Task: estimate the HISS + transition-state theory with a kT/h prefactor result for a Si dangling bond (backed by two Si and one Ge) near the interface of SiO2 on Si0.5Ge0.5(001) strained to Si (0.8 Å into the Si0.5Ge0.5 from interface 2, total charge 0, reaction: Si-H + HF → Si-F + H2) (remark: one path at one site in one model; not checked against measurements).
Answer: zero-point-corrected log10 of the reverse reaction rate in s⁻¹ at 125 °C -11.0 and zero-point-corrected log10 of the reverse reaction rate in s⁻¹ at 400 °C -1.0

Task: estimate the r2SCAN+rVV10 result for platinum on the antimony site (Pt$_{\mathrm{Sb}}$) in orthorhombic Sb$_{2}$Se$_{3}$ (Pnma) (substitutional on Wyckoff letter c (multiplicity 4), selenium coordination number 6, mean neighbour distance 2.95 Å).
Answer: distance between Pt and its nearest neighbor Se in the +3 charge state 2.44 Å, off-center distance of the Pt dopant, charge state +3 0.64 Å, distance between Pt and its nearest neighbor Se in the +1 charge state 2.48 Å, off-center distance of the Pt dopant, charge state +1 0.18 Å, distance between Pt and its nearest neighbor Se in the -1 charge state 2.43 Å and off-center distance of the Pt dopant, charge state -1 1.17 Å

Q: What does r²SCAN give for an In atom (bonded to 5 O; to 6 O without the defect; 2.20 Å from the defect) at an O vacancy (charge 0; the missing O was bonded to 4 In; nearest metals In at 1.5 Å, In at 2.2 Å, In at 2.2 Å, In at 2.5 Å and In at 3.7 Å) in amorphous In-Ga-O with In:Ga = 3:1 (remark: such values missed their lab check, which had only other elements; a learned potential made the glass)?
A: The quadrupole coupling constant C_Q of ¹¹⁵In is -141 MHz and the EFG asymmetry parameter η is 0.21.

Q: What does r2SCAN ΔSCF on r2SCAN+rVV10 geometries give for an O atom (in C3HCoNO4; bonded to C; accepting an H bond from O; one of 3 alike) of reacted Co(CO)3(NO) (turned into C3HCoNO4 (with H from the slab, on Si)) on Si(100)-(2×1), with one OH and one H on each dimer, and every OH on the same side of the row (coverage 0.85 per nm²) (remark: its lab check passed, but had no case like this; the surface is metastable, as it has a lower form; other products may be lower)?
A: The BE(O 1s) relative to E$_{vac}$ of the surface prior to adsorption (single-line experimental calibration) is 537.42 eV.